DFT results

## ScInO3 [R3c]
SevenNet-l3i5 (machine-learned potential) results
Hill-averaged shear modulus GH: 64.54 GPa
polycrystalline Young's modulus (Hill): 170.7 GPa
elastic stiffness coefficient c11: 265.9 GPa
elastic stiffness coefficient c12: 137.3 GPa
elastic stiffness coefficient c13: 110.4 GPa
elastic stiffness coefficient c33: 211.1 GPa